Calculated properties

Crystal & Space group & Case & Method & Energy of substitution [eV] \\
\hline
Ba$_3$NF$_3$ & P2$_1$/m & arsenic dopant on a nitrogen site, site fraction 1/4 & DFT (PBEsol) & -0.2 \\